Computed values

Task: estimate the PBEsol result for titanium (P6$_{3}$/mmc, #194) (pure shear stress on the (0001) plane in the [2-1-10] direction) (remark: the same calculation in r2SCAN missed its lab check; in r2SCAN the structure is unstable, or nearly so, even before it's strained; sensitive to the electronic smearing; earlier instabilities weren't tested).
Answer: theoretical shear strength at the first true-stress peak 5.11 GPa

Q: What does harmonic transition-state theory on rev-vdW-DF2 give for the surface reaction CCCCC_ads → CCCC_ads + C$_{ads}$ at the Si-terminated (111) surface of CoSi$_{2}$ (remark: this method missed its lab check on barriers; the surface itself rearranges; the barrier may be far too high, as the path may not begin at the reactant's lowest pose)?
A: The base-10 logarithm of the forward reaction rate constant in s⁻¹ at 200 °C is -2.0, the base-10 logarithm of the forward reaction rate constant in s⁻¹ at 300 °C is 0.7, the base-10 logarithm of the forward reaction rate constant in s⁻¹ at 400 °C is 2.6 and the common logarithm of the rate constant of the back reaction in s⁻¹ per site, at 300 °C and unit coverages is 9.6.

Task: estimate the optB88-vdW//r2SCAN+rVV10 result for the reaction O-H* + Hf(NMe2)4 → O-Hf(NMe2)3* + HNMe2 (Hf(NMe2)4 = tetrakis(dimethylamido)hafnium) at a full inhibitor layer of acetic acid (bound by AcOH + OH* → C2H3O2* + H2O; 4.1 per nm²), less one molecule per cell, on amorphous MoO$_{3}$ with 4.1 OH/nm² (model of the native oxide on Mo) (lateral cell area: 1.46 nm²) (remark: not checked against measurements; a structure isn't fully relaxed; one patch of a glass that a learned potential made; the reference layer relaxed to a lower form).
Answer: overall reaction energy, separated reactants to separated products -2.09 eV

Task: estimate the harmonic transition-state theory on r2SCAN+rVV10//rev-vdW-DF2 result for the decomposition of adsorbed SiHN(C(CH$_{3}$)(NCH$_{3}$))(CH$_{3}$) to adsorbed Me-amd and SiH on Si-terminated IrSi(011) (lattice parameters b < a < c) (Me-amd: N,N'-dimethylacetamidinate) (remark: the same calculation in rev-vdW-DF2 missed its lab check on barriers; the saddle has no imaginary mode on a rigid slab).
Answer: base-10 logarithm of the forward reaction rate constant in s⁻¹ at 200 °C 3.0, base-10 logarithm of the forward reaction rate constant in s⁻¹ at 300 °C 4.6, base-10 logarithm of the forward reaction rate constant in s⁻¹ at 400 °C 5.7 and common logarithm of the rate constant of the back reaction in s⁻¹ per site, at 300 °C and unit coverages 8.1

Q: What does r2SCAN + Landauer transport give for the Cu-decorated (11-21)[1-100] symmetric tilt grain boundary in hcp Ru (on Ru sites, solute coverage 1.19 atoms/nm²) (remark: this method missed its lab check on pure metals' clean boundaries; may not be converged)?
A: The RA_doped − RA_clean is 0.064 fΩ m², the specific resistance is 0.460 fΩ m², the electron reflection coefficient R (mean) is 41.9 % and the specific Landauer conductance (per unit area) is 0.9099 ×10¹⁵ S/m².

Q: What does scalar-relativistic ωB97M-V give for an isolated pair of neutral Mo and Tl atoms (lowest electronic state found, classical scattering by the repulsive part of the potential, by centre-of-mass energy) (remark: not checked against measurements)?
A: The momentum-transport cross section for collisions at 100 eV is 5.64 Å², the momentum-transport cross section for collisions at 300 eV is 3.59 Å², the momentum-transport cross section for collisions at 1000 eV is 2.07 Å² and the momentum-transport cross section for collisions at 3000 eV is 1.16 Å².

Task: estimate the r2SCAN + transition-state theory with r2SCAN vibrations result for Ni2Al3 (P-3m1) (0.2 at.% excess Al) (remark: this method missed its lab check on diffusion in compounds; leaves out a mechanism that could be faster; a lower path may exist).
Answer: activation energy for net-transport (non-tracer) diffusion of whole formula units in the basal plane at 300 °C 3.16 eV, log10[D$_{f}$.u. (cm² s⁻¹)] for net mass transport, not tracer diffusion, at 100 °C, ⊥ c -45.1, log10[D$_{f}$.u. (cm² s⁻¹)] for net mass transport, not tracer diffusion, at 300 °C, ⊥ c -30.5, log10[D$_{f}$.u. (cm² s⁻¹)] for net mass transport, not tracer diffusion, at 400 °C, ⊥ c -26.3, in-plane (basal) D$_{0}$ of the net-transport diffusivity of complete formula units, not tracer 0.002 cm²/s and diffusional activation volume, net transport of stoichiometric formula units rather than tracer, in-plane (basal) 0.59 atomic volumes

Task: estimate the rev-vdW-DF2 result for a single Ru-for-Ta substitution 0.8 Å under the terminating Si plane of TaSi$_{2}$(10-12).
Answer: Ru height above the topmost atoms of the clean surface -1.03 Å, off-center displacement of Ru 0.26 Å, distance from the ruthenium atom to its nearest silicon neighbor 2.40 Å, Ru Bader charge -0.74 e and maximum displacement of the host atoms 0.26 Å

Task: estimate the ωB97M-V/SMD//B3LYP-D4 with 12 explicit outer waters and a learned potential's vibrations result for the aqueous conversion of [NbF6(H2O)]⁻ (capped trigonal prismatic, singlet) to [NbF6]⁻ (octahedral, singlet) (balancing H2O in the liquid state) (remark: not checked against measurements; unsure by about 10 kJ/mol).
Answer: ΔG° at 25 °C 8.0 kJ/mol

Q: What does PBEsol + a Boltzmann size-effect model give for TiCr$_{2}$ (Fd-3m, #227) (single-crystalline, specularity parameter p = 0, average over crystal orientations) (remark: not checked against measurements; its bulk resistivity comes from a calculation that missed its lab check)?
A: The electrical resistivity as a 5 nm thin film at 295 K is 26.5 μΩ·cm, the electrical resistivity as a 10 nm thin film at 295 K is 20.7 μΩ·cm, the electrical resistivity as a 20 nm thin film at 295 K is 17.6 μΩ·cm and the electrical resistivity as a 50 nm thin film at 295 K is 15.7 μΩ·cm.

Task: estimate the r2SCAN+rVV10 on rescaled r2SCAN geometries result for fluorine trapped by the molybdenum vacancy in Mo$_{3}$Al (Pm-3n, #223) (F coordinated by 1 Al and 2 Mo, vacancy formation energy included, F referenced to F$_{2}$ gas and removed Mo to elemental Mo) (remark: not checked against measurements).
Answer: solution energy without ZPE correction 1.30 eV and zero-point-corrected dissolution energy (zero-point term from r²SCAN) 1.32 eV

Q: What does r2SCAN+rVV10 give for the reaction Si-O + H2O → Si-OH + H-O of one molecule with one Si-O bond in Al$_{2}$SiO$_{5}$ glass (one typical bond, r = 1.6 Å, θ(Si–O–Si) = 137°, nearest neighbors of attacked Si: 4 O, of leaving O: 2 Si) (remark: a learned potential made the glass; the attacked bond doesn't fully break; a higher saddle may lie on the way)?
A: The calculated E$_{g}$ (Γ point, TS) is 4.36 eV.

Q: What does B3LYP-D4/C-PCM with 12 explicit outer waters give for [NiCl$_{2}$(OH)(H$_{2}$O)$_{3}$]− in water (S = 1 state in an octahedral environment)?
A: The average nickel–chlorine bond length is 2.506 Å, the average Ni–OH bond length is 2.012 Å, the average Ni–O$_{w}$ bond distance is 2.135 Å, the number of H-bonds donated to outer-shell waters is 6 and the number of hydrogen bonds accepted from outer-sphere water molecules is 7.

Task: estimate the HSE06 result for an N vacancy near the interface of Al2O3 on GaN(0001) (1.5 Å into the GaN from interface 1, the Ga face, (0001), of GaN against Al2O3, at a site bonded to 4 Ga) (remark: one site in one model; the defect moves or rebonds away from this site; includes a wider rearrangement of the stack; not converged with the cell's size; this method missed its lab check).
Answer: U_eff (q = +2) -1.13 eV

Task: estimate the HSE06 on r2SCAN geometries result for 4H-SiC (P63mc) with Ga on 2.08% of the C sites (1.0×10²¹ cm⁻³) (periodic array of neutral dopants, site beside 4 Si (hexagonal), at the undoped r2SCAN lattice, site symmetry 3m, no spin-orbit coupling) (remark: not checked against measurements).
Answer: calculated undoped band-gap energy E$_{g0}$ 3.136 eV

Q: What does B2GP-PLYP-D3(BJ)//ωB97X-D3(BJ) give for gaseous IrS⁻ (triplet, anion of: iridium monosulfide)?
A: The E$_{el}$(quintet) − E$_{el}$(triplet) is 0.46 eV.